α-ThSi2-type LaSi2 was studied in HSE06 hybrid DFT (remark: not checked against measurements), where its ρ₀λ product along a (constant mean free path approximation) equals 13.9 ×10⁻¹⁶ Ω m², its ρλ along the c axis at constant λ equals 17.0 ×10⁻¹⁶ Ω m² and its ρλ averaged over directions at constant λ equals 14.8 ×10⁻¹⁶ Ω m².
Within LAK, Al9FeMg3Si5 (space group P-62m) (r2SCAN structure) is found to have a ρ₀λ product along a (constant mean free path approximation) of 30.5 ×10⁻¹⁶ Ω m², a ρλ along the c axis at constant λ of 31.8 ×10⁻¹⁶ Ω m² and a product of bulk resistivity and electron mean free path ρ_0λ (constant λ, conductivity averaged over directions) of 30.9 ×10⁻¹⁶ Ω m².
Within LAK, Bi2Pd5 (space group C2/m) (r2SCAN structure, axes b < c < a) is found to have a product of bulk resistivity and electron mean free path ρ_0λ (constant λ, conductivity averaged over directions) of 18.0 ×10⁻¹⁶ Ω m².
RuZrAs (space group P-62m) (r2SCAN structure) was studied in r2SCAN meta-GGA, where its ρ₀λ product along a (constant mean free path approximation) equals 34.0 ×10⁻¹⁶ Ω m², its ρλ along the c axis at constant λ equals 7.78 ×10⁻¹⁶ Ω m² and its product of bulk resistivity and electron mean free path ρ_0λ (constant λ, conductivity averaged over directions) equals 16.0 ×10⁻¹⁶ Ω m².
IrMg3 (space group P63cm) (r2SCAN structure) was studied in r2SCAN+SOC, where its ρ₀λ product along a (constant mean free path approximation) equals 18.3 ×10⁻¹⁶ Ω m², its ρλ along the c axis at constant λ equals 18.1 ×10⁻¹⁶ Ω m² and its product of bulk resistivity and electron mean free path ρ_0λ (constant λ, conductivity averaged over directions) equals 18.2 ×10⁻¹⁶ Ω m².
Within LAK, NiYGe2 (space group Cmcm) (r2SCAN structure, axes a < c < b) is found to have a ρ₀λ product along a (constant mean free path approximation) of 13.3 ×10⁻¹⁶ Ω m², a ρ₀λ product along b (constant mean free path approximation) of 21.8 ×10⁻¹⁶ Ω m², a ρλ along the c axis at constant λ of 12.8 ×10⁻¹⁶ Ω m² and a product of bulk resistivity and electron mean free path ρ_0λ (constant λ, conductivity averaged over directions) of 15.1 ×10⁻¹⁶ Ω m².
LiGe (space group I41/a) (r2SCAN structure) was studied in r2SCAN meta-GGA (remark: its Fermi surface is small, so slight doping could change this greatly), where its ρ₀λ product along a (constant mean free path approximation) equals 152 ×10⁻¹⁶ Ω m², its ρλ along the c axis at constant λ equals 183 ×10⁻¹⁶ Ω m² and its product of bulk resistivity and electron mean free path ρ_0λ (constant λ, conductivity averaged over directions) equals 161 ×10⁻¹⁶ Ω m².
Nb2GaC MAX phase (space group P63/mmc) (r2SCAN structure) was studied in r2SCAN+SOC, where its ρ₀λ product along a (constant mean free path approximation) equals 10.8 ×10⁻¹⁶ Ω m², its ρλ along the c axis at constant λ equals 25.6 ×10⁻¹⁶ Ω m² and its product of bulk resistivity and electron mean free path ρ_0λ (constant λ, conductivity averaged over directions) equals 13.4 ×10⁻¹⁶ Ω m².
Within DFT (PBEsol), Pt3NaB (space group P6/mmm) (r2SCAN structure) is found to have a ρ₀λ product along a (constant mean free path approximation) of 13.6 ×10⁻¹⁶ Ω m², a ρλ along the c axis at constant λ of 11.9 ×10⁻¹⁶ Ω m² and a product of bulk resistivity and electron mean free path ρ_0λ (constant λ, conductivity averaged over directions) of 13.0 ×10⁻¹⁶ Ω m².
GaPtLi2 (space group F-43m) (r2SCAN structure) was studied in r2SCAN meta-GGA, where its resistivity–mean free path product, constant-λ approximation equals 8.61 ×10⁻¹⁶ Ω m².
CrB-type MoB was studied in RPBE (remark: not checked against measurements), where its ρ₀λ product along a (constant mean free path approximation) equals 8.97 ×10⁻¹⁶ Ω m², its ρ₀λ product along b (constant mean free path approximation) equals 7.90 ×10⁻¹⁶ Ω m², its ρλ along the c axis at constant λ equals 5.77 ×10⁻¹⁶ Ω m² and its ρλ averaged over directions at constant λ equals 7.29 ×10⁻¹⁶ Ω m².
Within r2SCAN+SOC, ScRuSi (space group Pnma) (remark: not checked against measurements) is found to have a ρ₀λ product along a (constant mean free path approximation) of 25.1 ×10⁻¹⁶ Ω m², a ρ₀λ product along b (constant mean free path approximation) of 9.90 ×10⁻¹⁶ Ω m², a ρλ along the c axis at constant λ of 13.7 ×10⁻¹⁶ Ω m² and a ρλ averaged over directions at constant λ of 14.0 ×10⁻¹⁶ Ω m².
Os3ScB4 (space group Cmcm) (r2SCAN structure, axes a < c < b) was studied in LAK, where its ρ₀λ product along a (constant mean free path approximation) equals 22.2 ×10⁻¹⁶ Ω m², its ρ₀λ product along b (constant mean free path approximation) equals 388 ×10⁻¹⁶ Ω m², its ρλ along the c axis at constant λ equals 18.5 ×10⁻¹⁶ Ω m² and its product of bulk resistivity and electron mean free path ρ_0λ (constant λ, conductivity averaged over directions) equals 29.5 ×10⁻¹⁶ Ω m².
Ga12NiLu4 (space group Im-3m) (r2SCAN structure) was studied in LAK, where its resistivity–mean free path product, constant-λ approximation equals 31.7 ×10⁻¹⁶ Ω m².
Within r2SCAN meta-GGA, half-Heusler NiMgSb (space group F-43m) (remark: not checked against measurements) is found to have a resistivity–mean free path product, constant-λ approximation of 10.5 ×10⁻¹⁶ Ω m².
ZrMoGe (space group Pnma) (r2SCAN structure, axes b < a < c) was studied in r2SCAN+SOC, where its ρ₀λ product along a (constant mean free path approximation) equals 19.4 ×10⁻¹⁶ Ω m², its ρ₀λ product along b (constant mean free path approximation) equals 30.7 ×10⁻¹⁶ Ω m², its ρλ along the c axis at constant λ equals 22.3 ×10⁻¹⁶ Ω m² and its product of bulk resistivity and electron mean free path ρ_0λ (constant λ, conductivity averaged over directions) equals 23.3 ×10⁻¹⁶ Ω m².
V3B4 (space group Immm) was studied in TASK (remark: not checked against measurements), where its ρ₀λ product along a (constant mean free path approximation) equals 8.07 ×10⁻¹⁶ Ω m², its ρ₀λ product along b (constant mean free path approximation) equals 10.2 ×10⁻¹⁶ Ω m², its ρλ along the c axis at constant λ equals 10.5 ×10⁻¹⁶ Ω m² and its ρλ averaged over directions at constant λ equals 9.44 ×10⁻¹⁶ Ω m².
Within LAK, B2 OsZr (r2SCAN structure) is found to have a resistivity–mean free path product, constant-λ approximation of 22.5 ×10⁻¹⁶ Ω m².
Hf2Si (space group I4/mcm) was studied in r2SCAN+SOC (remark: not checked against measurements), where its ρ₀λ product along a (constant mean free path approximation) equals 31.9 ×10⁻¹⁶ Ω m², its ρλ along the c axis at constant λ equals 12.3 ×10⁻¹⁶ Ω m² and its ρλ averaged over directions at constant λ equals 20.8 ×10⁻¹⁶ Ω m².
In2Ni3S2 shandite (r2SCAN structure) was studied in r2SCAN meta-GGA, where its ρ₀λ product along a (constant mean free path approximation) equals 16.3 ×10⁻¹⁶ Ω m², its ρλ along the c axis at constant λ equals 36.3 ×10⁻¹⁶ Ω m² and its product of bulk resistivity and electron mean free path ρ_0λ (constant λ, conductivity averaged over directions) equals 20.0 ×10⁻¹⁶ Ω m².
WNiP2 (space group P63/mmc) (r2SCAN structure) was studied in HSE06 hybrid DFT, where its ρ₀λ product along a (constant mean free path approximation) equals 26.2 ×10⁻¹⁶ Ω m², its ρλ along the c axis at constant λ equals 22.7 ×10⁻¹⁶ Ω m² and its product of bulk resistivity and electron mean free path ρ_0λ (constant λ, conductivity averaged over directions) equals 24.9 ×10⁻¹⁶ Ω m².
CsCl-type HgCa (r2SCAN structure) was studied in r2SCAN meta-GGA, where its resistivity–mean free path product, constant-λ approximation equals 10.5 ×10⁻¹⁶ Ω m².
L12 Ir3Ti was studied in DFT (PBEsol) (remark: not checked against measurements), where its resistivity–mean free path product, constant-λ approximation equals 7.65 ×10⁻¹⁶ Ω m².
Li2Pt (space group P6/mmm) was studied in RPBE (remark: not checked against measurements; the phonons aren't converged; the lattice has imaginary phonons at 295 K in one or more functionals), where its ρ₀λ product along a (constant mean free path approximation) equals 26.7 ×10⁻¹⁶ Ω m², its ρλ along the c axis at constant λ equals 7.02 ×10⁻¹⁶ Ω m² and its ρλ averaged over directions at constant λ equals 13.8 ×10⁻¹⁶ Ω m².
Within HSE06 hybrid DFT, InPtLu (space group P-62m) (r2SCAN structure) is found to have a ρ₀λ product along a (constant mean free path approximation) of 22.3 ×10⁻¹⁶ Ω m², a ρλ along the c axis at constant λ of 8.96 ×10⁻¹⁶ Ω m² and a product of bulk resistivity and electron mean free path ρ_0λ (constant λ, conductivity averaged over directions) of 14.9 ×10⁻¹⁶ Ω m².
AlYSi (space group Cmcm) (r2SCAN structure, axes a < c < b) was studied in LAK, where its ρ₀λ product along a (constant mean free path approximation) equals 13.2 ×10⁻¹⁶ Ω m², its ρ₀λ product along b (constant mean free path approximation) equals 34.8 ×10⁻¹⁶ Ω m², its ρλ along the c axis at constant λ equals 20.4 ×10⁻¹⁶ Ω m² and its product of bulk resistivity and electron mean free path ρ_0λ (constant λ, conductivity averaged over directions) equals 19.5 ×10⁻¹⁶ Ω m².
Within LAK, C14 Laves phase CsNa2 (space group P63/mmc) (r2SCAN structure) is found to have a ρ₀λ product along a (constant mean free path approximation) of 35.2 ×10⁻¹⁶ Ω m², a ρλ along the c axis at constant λ of 41.7 ×10⁻¹⁶ Ω m² and a product of bulk resistivity and electron mean free path ρ_0λ (constant λ, conductivity averaged over directions) of 37.2 ×10⁻¹⁶ Ω m².
Ga3Pd7 (space group C2/m) (r2SCAN structure, axes b < c < a) was studied in HSE06 hybrid DFT, where its product of bulk resistivity and electron mean free path ρ_0λ (constant λ, conductivity averaged over directions) equals 18.9 ×10⁻¹⁶ Ω m².
CrB-type HfAl (space group Cmcm) (r2SCAN structure, axes a < c < b) was studied in HSE06 hybrid DFT, where its ρ₀λ product along a (constant mean free path approximation) equals 7.13 ×10⁻¹⁶ Ω m², its ρ₀λ product along b (constant mean free path approximation) equals 22.5 ×10⁻¹⁶ Ω m², its ρλ along the c axis at constant λ equals 20.2 ×10⁻¹⁶ Ω m² and its product of bulk resistivity and electron mean free path ρ_0λ (constant λ, conductivity averaged over directions) equals 12.8 ×10⁻¹⁶ Ω m².
Within LAK, Al2CaSi2 (space group P-3m1) (r2SCAN structure) (remark: its Fermi surface is small, so slight doping could change this greatly) is found to have a ρ₀λ product along a (constant mean free path approximation) of 394 ×10⁻¹⁶ Ω m², a ρλ along the c axis at constant λ of 1010 ×10⁻¹⁶ Ω m² and a product of bulk resistivity and electron mean free path ρ_0λ (constant λ, conductivity averaged over directions) of 494 ×10⁻¹⁶ Ω m².
Within DFT (PBEsol), Chevrel-phase Mo3S4 (r2SCAN structure) is found to have a ρ₀λ product along a (constant mean free path approximation) of 34.8 ×10⁻¹⁶ Ω m², a ρλ along the c axis at constant λ of 31.5 ×10⁻¹⁶ Ω m² and a product of bulk resistivity and electron mean free path ρ_0λ (constant λ, conductivity averaged over directions) of 33.6 ×10⁻¹⁶ Ω m².
Within LAK, PbHgCa (space group P63/mmc) (r2SCAN structure) is found to have a ρ₀λ product along a (constant mean free path approximation) of 20.0 ×10⁻¹⁶ Ω m², a ρλ along the c axis at constant λ of 29.2 ×10⁻¹⁶ Ω m² and a product of bulk resistivity and electron mean free path ρ_0λ (constant λ, conductivity averaged over directions) of 22.3 ×10⁻¹⁶ Ω m².